DFT results

- (101) surface of α-cristobalite SiO$_{2}$ with 4.9 Q³ silanols/nm², loss peak (mostly the O-H stretch of weakly hydrogen-bonded OH bonded to Si) in the infrared difference spectrum (after less before, reacting groups only, field normal to the surface, 20 cm-1 line width) of the step O-SiMe3* + Al2Me6 → O-Al2Me5* + SiMe4 (earlier: SiMe3(NMe2) binds at O-H and loses NMe2 as HNMe2), simulation cell of 1.6 nm²: r2SCAN+rVV10 (remark: such values missed their lab check in r2SCAN+rVV10; the product may have lower forms) harmonic wavenumber 3689 cm-1
- amorphous Si3N4 with 4.3 F and 4.3 NH per nm², band of the antisymmetric Si-N stretch of NH bonded to two Si (one mode per cell), simulation cell of 1.2 nm²: rev-vdW-DF2 (remark: such values missed their lab check in r2SCAN+rVV10; one small patch, and a learned potential made the glass) harmonic wavenumber 934 cm-1
- otherwise H-covered Si(110), band of the Si-H stretch of SiH bonded to Ge and two Si (one mode per cell) beside the reacting site before the step Si2H6(g) → Si2H5* + H* (at two bonded surface atoms (bare Ge and bare Ge)), 1.3 nm² cell: rev-vdW-DF2 harmonic wavenumber 2049 cm-1
- Ru(0001) + 1/4 ML O (hcp hollows, 2×2), band of the in-plane vibration of H bonded to three Ru (the lower in wavenumber of 2 such; one mode per cell) at the reacting site after the step MeOH → OMe* + H* (MeOH dissociates at a bond to H), simulation cell of 1.0 nm²: r2SCAN+rVV10 (remark: such values missed their lab check in r2SCAN+rVV10; the product may have lower forms) harmonic wavenumber 723 cm-1, harmonic wavenumber with D in place of H 512 cm-1